Simulation summary

Crystal & Case & Theory & Remark & G(products) − G(reactants) at 25 °C [kJ mol⁻¹] \\
\hline
reaction H2O2 + Si(GeH3)3(SiH2OH) → H2O + Si(GeH3)3(OSiH2OH) in aqueous solution & 1 M in pure H2O, no dissociation, no explicit solvent waters & ωB97M-V/C-PCM//B3LYP-D4 & checked against only a few measurements & -503.8 \\